First-principles data

Crystal, Space group, Method, Result
LaAgOTe, No. 129, "r²SCAN+rVV10, for its lowest face", surface energy 0.69 J/m²; ionisation energy of the face 4.01 eV
U3Fe4Ge4(121) surface, No. 71, DFT (r2SCAN), work function 3.69 eV